Simulation summary

crystal & symmetry & case & functional & result \\
\hline
Ba2CdAs2(100) surface & Cmc21 & 4.6 Å thin film & DFT-PBEsol & mean nearest-neighbor separation 2.797 Å; film thickness measured between the outermost atomic centers 6.590 Å; smallest interatomic separation 2.604 Å \\
TiSn3S7Se & Cm & freestanding sheet, 2 ML & hybrid DFT (HSE06) & computed energy gap 1.3 eV \\
ilmenite-type ZnSnO3 & R-3 & - & DFT-PBE & mean atomic volume 12 Å³/atom \\
delta′-Ti2N & I41/amd & neutral O_i, supercell size: 30 atoms & DFT-PBE & density of states N(E) averaged over approximately E_F ± 0.4 eV 0.472 states/eV per atom \\